* gas-phase reaction Ta(CH3O)5 → Ta(CH3O)3(HCHO) + CH3OH: transition-state theory on ωB97M-V//PBE0-D3(BJ) with Lindemann falloff (remark: this method missed its lab check on main-group rates) log10 of the rate constant in s⁻¹ at 300 °C in 100 Pa of N₂ -5.4
* inward diffusion of H at the Al/Sc-terminated Al3Sc(111) surface, the most weakly bound atom of an adsorbed layer of 10.3 H atoms/nm² (9 per cell), with the others left on the surface, from its most stable site on the surface to that up to 2.15 Å deep, no tunneling: rev-vdW-DF2 + harmonic transition-state theory (remark: not checked against measurements; the saddle leads to a state with another adatom moved) log₁₀(k/s⁻¹) at 200 °C 6.0, log₁₀(k/s⁻¹) at 300 °C 7.2, log₁₀(k/s⁻¹) at 400 °C 8.1
* gas-phase reaction Al(CH3CH(CH2)CH3)2Br → AlH(CH3CH(CH2)CH3)Br + CH3C(CH2)CH3: transition-state theory on ωB97M-V//PBE0-D3(BJ) with Lindemann falloff (remark: this method missed its lab check on main-group rates; the saddle lies below the separated products) log10 of the rate constant in s⁻¹ at 300 °C in 100 Pa of N₂ 2.4
* gas-phase reaction cyclo[CH(SiI3)CHCHCHCH] → cyclo[CHCHCHCHCHI] + SiI2: transition-state theory on ωB97M(2)//PBE0-D3(BJ) with Lindemann falloff (remark: the same calculation in ωB97M-V missed its lab check on main-group rates; the saddle lies below the separated products) log10 of the rate constant in s⁻¹ at 300 °C in 100 Pa of N₂ -11.1
* hydrogen diffusion from below toward the Nb(110) surface, 1.6 hydrogen atoms nm⁻², deeper (2.15–4.3 Å) to shallow (≤ 2.15 Å) subsurface site, each the most stable in its range, no quantum tunneling: rev-vdW-DF2 + harmonic transition-state theory log₁₀(k/s⁻¹) at 200 °C 9.8, log₁₀(k/s⁻¹) at 300 °C 10.4, log₁₀(k/s⁻¹) at 400 °C 10.9
* non-crystalline SiC hydrogenated to 42 at.% H (cell formula Si₄₀C₄₄H₆₀), reaction Si-H + NH3 → Si-NH2 + H2 of one molecule with one Si-H bond, at one 1.48 Å bond picked as typical, with the attacked Si bonded to 1 H, 1 C and 2 Si, and the leaving H to 1 Si: transition-state theory on r2SCAN+rVV10 (remark: not checked against measurements; the glass is a bond-switching model; may be several orders of magnitude too high; a higher saddle may lie on the way; no tunnelling or back reaction) log10 of the first-order rate constant in s⁻¹ at 25 °C for a molecule adjacent to the bond -28.6, reaction rate per bond at 25 °C in equilibrium with a gas reservoir at 1 bar (log10 of the value in s⁻¹) -32.9
* outward diffusion of O at the ferromagnetic Co(0001) surface, 2.1 × 10¹⁴ O atoms/cm², migration from the most favorable site 2.15–4.3 Å deep to the most favorable one no deeper than 2.15 Å: r2SCAN+rVV10 + harmonic transition-state theory on rescaled rev-vdW-DF2 geometries and vibrations log₁₀(k/s⁻¹) at 200 °C -6.4, log₁₀(k/s⁻¹) at 300 °C -3.0, log₁₀(k/s⁻¹) at 400 °C -0.7
* amorphous Si₄₀O₄₀N₁₈C₁₀H₁₄ cell representing SiOCN with 11 at.% H, reaction Si-O + NH3 → Si-NH2 + H-O of one molecule with one Si-O bond, for one representative 1.64 Å Si–O bond, attacked Si coordinated by 4 O, leaving O by 2 Si, Si–O–Si angle 114°: transition-state theory on r2SCAN+rVV10 (remark: not checked against measurements; the glass is a bond-switching model; may be several orders of magnitude too high; the search may have missed a lower form; no tunnelling or back reaction) log10 of the first-order rate constant in s⁻¹ at 25 °C for a molecule adjacent to the bond -22.3, reaction rate per bond at 25 °C in equilibrium with a gas reservoir at 1 bar (log10 of the value in s⁻¹) -26.6
* gas-phase reaction Ta((CH3)3CN)(N(CH3)2)3 → TaH((CH3)3CN)(N(CH3)2)2 + CH3NCH2: transition-state theory on CCSD(T)//PBE0-D3(BJ) with Lindemann falloff (remark: the same calculation in ωB97M-V missed its lab check on main-group rates; the saddle lies below the separated products) log10 of the rate constant in s⁻¹ at 300 °C in 100 Pa of N₂ -3.6
* O out-diffusion at Si-terminated Mo₃Si(110), oxygen overlayer of 4.4 atoms/nm² (3 per cell), most loosely bound atom migrating from its most stable interstitial site in the top 2.15 Å to its most stable adsorption site, others left adsorbed: r2SCAN+rVV10 + harmonic transition-state theory on rescaled rev-vdW-DF2 geometries and vibrations (remark: not checked against measurements; a host atom moved far off its site; the saddle leads to a state with a displaced host atom) log₁₀(k/s⁻¹) at 200 °C 11.7, log₁₀(k/s⁻¹) at 300 °C 11.9, log₁₀(k/s⁻¹) at 400 °C 12.0
* the gas-phase reaction Al(C2H5)2(acac) → AlH(C2H5)(acac) + C2H4, acac: acetylacetonate: transition-state theory on ωB97M(2)//PBE0-D3(BJ) with Lindemann falloff (remark: the same calculation in ωB97M-V missed its lab check on main-group rates) log10 of the rate constant in s⁻¹ at 300 °C in 100 Pa of N₂ -8.0
* a-SiCN:H with 39 at.% H (modeled as Si₃₆N₂₂C₂₈H₅₄), reaction Si-N + HBr → Si-Br + H-N of one molecule with one Si-N bond, local geometry of one site picked for a low-energy final state: 1.79 Å bond from the attacked Si (4 N ligands) to the leaving N (bound to 3 Si, angles to the bond 112° and 127°): transition-state theory on r2SCAN+rVV10 (remark: not checked against measurements; the glass is a bond-switching model; may be several orders of magnitude too high; no tunnelling or back reaction) log10 of the first-order rate constant in s⁻¹ at 25 °C for a molecule adjacent to the bond -54.6, reaction rate per bond at 25 °C in equilibrium with a gas reservoir at 1 bar (log10 of the value in s⁻¹) -55.4
* H out-diffusion at Al-terminated RuAl(100), 1.4 hydrogen atoms nm⁻², deeper (2.15–4.3 Å) to shallow (≤ 2.15 Å) subsurface site, each the most stable in its range, no quantum tunneling: RPBE + harmonic transition-state theory on rescaled rev-vdW-DF2 geometries and vibrations (remark: not checked against measurements) log₁₀(k/s⁻¹) at 200 °C 11.1, log₁₀(k/s⁻¹) at 300 °C 11.5, log₁₀(k/s⁻¹) at 400 °C 11.8
* the gas-phase reaction Al(N(CH3)2)2(dmap) → Al(CH3N(CH2)CH2CH(CH3)O)(N(CH3)2) + HN(CH3)2, dmap: 1-dimethylamino-2-propoxide: transition-state theory on PBE0-D3(BJ) with Lindemann falloff (remark: the same calculation in ωB97M-V missed its lab check on main-group rates; the saddle lies below the separated products) log10 of the rate constant in s⁻¹ at 300 °C in 100 Pa of N₂ -1.9
* the gas-phase reaction Al(dmap)Cl2 → Al(CH3N(CH2)CH3)Cl2 + CH3CHO, dmap: 1-dimethylamino-2-propoxide: transition-state theory on ωB97M-V//PBE0-D3(BJ) with Lindemann falloff (remark: this method missed its lab check on main-group rates; the saddle lies below the separated products) log10 of the rate constant in s⁻¹ at 300 °C in 100 Pa of N₂ -9.7
* glassy Si₂N₂O, reaction Si-O + H2O → Si-OH + H-O of one molecule with one Si-O bond, a single typical 1.64 Å bond between the attacked Si (bound to 1 O, 3 N) and the leaving O (bound to 2 Si, bond angle 114°): transition-state theory on r2SCAN+rVV10 (remark: not checked against measurements; a learned potential made the glass; other bonds change too; may be several orders of magnitude too high; includes the molecule's move from another atom, where it may react more easily; the attacked bond doesn't fully break; no tunnelling or back reaction) log10 of the first-order rate constant in s⁻¹ at 25 °C for a molecule adjacent to the bond -21.3
* near-surface H out-diffusion in C54-TiSi₂(111) (Si-terminated), axes a < b < c, 1.5 H atoms/nm², from its most stable site up to 2.15 Å deep to that on the surface, no tunneling: RPBE + harmonic transition-state theory on rescaled rev-vdW-DF2 geometries and vibrations (remark: not checked against measurements; the clean surface is partly reconstructed; almost no barrier, so only a formal rate) log₁₀(k/s⁻¹) at 200 °C 12.9, log₁₀(k/s⁻¹) at 300 °C 13.0, log₁₀(k/s⁻¹) at 400 °C 13.0
* inward diffusion of N at the Cu(100) surface, 1.7 N atoms/nm², from its most stable site on the surface to that up to 2.15 Å deep: RPBE + harmonic transition-state theory on rescaled rev-vdW-DF2 geometries and vibrations log₁₀(k/s⁻¹) at 200 °C -6.4, log₁₀(k/s⁻¹) at 300 °C -3.0, log₁₀(k/s⁻¹) at 400 °C -0.6
* nitrogen diffusion from below toward the Mo(110) surface, nitrogen overlayer of 5.3 atoms/nm² (3 per cell), most loosely bound atom migrating from its most stable interstitial site in the top 2.15 Å to its most stable adsorption site, others left adsorbed: RPBE + harmonic transition-state theory on rescaled rev-vdW-DF2 geometries and vibrations (remark: not checked against measurements) log₁₀(k/s⁻¹) at 200 °C 5.0, log₁₀(k/s⁻¹) at 300 °C 6.4, log₁₀(k/s⁻¹) at 400 °C 7.4
* gas-phase reaction Al(dmap)Cl2 → Al(CH3)Cl2 + CH3N(CH3)CH2CHO, dmap: 1-dimethylamino-2-propoxide: transition-state theory on ωB97M(2)//PBE0-D3(BJ) with Lindemann falloff (remark: the same calculation in ωB97M-V missed its lab check on main-group rates; the saddle lies below the separated products) log10 of the rate constant in s⁻¹ at 300 °C in 100 Pa of N₂ -13.4
* O diffusion into the Al-terminated Al₃Ti(110) surface, 1.4 O atoms per nm², from the lowest-energy adsorption site to the lowest-energy subsurface site at depth ≤ 2.15 Å: BEEF-vdW + harmonic transition-state theory on rescaled rev-vdW-DF2 geometries and vibrations (remark: not checked against measurements) log₁₀(k/s⁻¹) at 200 °C -7.1, log₁₀(k/s⁻¹) at 300 °C -3.6, log₁₀(k/s⁻¹) at 400 °C -1.1
* glassy GeO₂, reaction Ge-O + HF → Ge-F + H-O of one molecule with one Ge-O bond, for cleavage of one 1.73 Å bond selected for a low transition-state energy, where the attacked Ge has 4 O neighbors and the departing O has 2 Ge neighbors, with an Ge–O–Ge angle of 130°: transition-state theory on r2SCAN+rVV10 (remark: not checked against measurements; a learned potential made the glass; other bonds change too; may be several orders of magnitude too high; rough, as the saddle's unstable mode wasn't resolved; the attacked bond doesn't fully break; no tunnelling or back reaction) log10 of the first-order rate constant in s⁻¹ at 25 °C for a molecule adjacent to the bond 6.3, reaction rate per bond at 25 °C in equilibrium with a gas reservoir at 1 bar (log10 of the value in s⁻¹) 6.3
* gas-phase reaction Al(CH3)2Br → Al(CH2)Br + CH4: transition-state theory on r2SCAN-D4//PBE0-D3(BJ) with Lindemann falloff (remark: the same calculation in ωB97M-V missed its lab check on main-group rates) log10 of the rate constant in s⁻¹ at 300 °C in 100 Pa of N₂ -16.1
* the gas-phase reaction Al(C2H5)Cl2 → AlHCl2 + C2H4: transition-state theory on ωB97M(2)//PBE0-D3(BJ) with Lindemann falloff (remark: the same calculation in ωB97M-V missed its lab check on main-group rates) log10 of the rate constant in s⁻¹ at 300 °C in 100 Pa of N₂ -2.4